Q: What does PBEsol give for the cubic CoIrSc2(110) surface (space group Fm-3m, No. 225) (11.1 Å thick film)?
A: The magnetic moment per atom is 0.01 Bohr magnetons per atom.

Q: What does r2SCAN+rVV10 give for the (100) surface of Pb3Sn2SeTe4 (space group Imm2) (8.9 Å film)?
A: The ionisation energy is 4.55 eV.

Task: estimate the r2SCAN+rVV10 result for Sc6BiSe3 (space group P21/m).
Answer: enthalpy of formation -1.24 eV/atom

Task: estimate the rVV10 result for tetragonal Br2Ca2FH (space group P-4m2, No. 115).
Answer: elastic stiffness constant C44 20.54 GPa, Poisson's ratio (Voigt–Reuss–Hill average) 0.236, longitudinal wave speed c_L in a polycrystal 4.034 km s⁻¹, speed of sound (shear waves, polycrystal) 2.372 km s⁻¹ and θ_D from the mean sound velocity 288.3 K

Task: estimate the PBEsol result for rhombohedral Ag3Al3Cu2 (space group R3m, No. 160) (remark: without LO-TO splitting).
Answer: highest phonon wavenumber at q = 0 (without LO–TO splitting) 322 1/cm

Task: estimate the HSE06 result for Si substituting for Pt in L12 Fe3Pt (space group Pm-3m) (1 in 8) (remark: doubtful).
Answer: total magnetic moment per cell 74.43 Bohr magnetons

Q: What does r2SCAN give for a substitutional Au impurity at the Hf site in 1T-HfS2 (substituted fraction x = 1/9)?
A: The total magnetic moment per cell is 1 Bohr magnetons and the largest atomic spin magnetic moment is 0.228 Bohr magnetons.

Task: estimate the PBEsol result for a neutral As monovacancy (site 1 of 2) in rhombohedral As4GeS3Y8 (space group R-3m, No. 166) (supercell size: 32 atoms).
Answer: D(E) averaged from about 0.4 eV below to about 0.4 eV above E_F 0.295 states/eV per atom